Within HSE06 hybrid DFT, the lead yttrium chloride Pb₂YCl₇ (Cmc2₁, orthorhombic) is found to have a theoretical VBM–CBM gap of 4.6 eV.
Within r²SCANh, KLiZnCl4 (I-4) is found to have a theoretical VBM–CBM gap of 6.4 eV.